Calculations on a free-standing ZrO2 slab (parent phase: polar orthorhombic Pca21, orientation: (011), cation layers: 8) (biaxially strained by -1.5%, bare surfaces, polar axis [001], surface polarity assigned as cut) with r2SCAN on r2SCAN+rVV10 geometries (remark: not checked against measurements) yield an energy of the equally strained parent crystal relative to the unstrained bulk monoclinic (P21/c) phase of 72.9 meV per cation.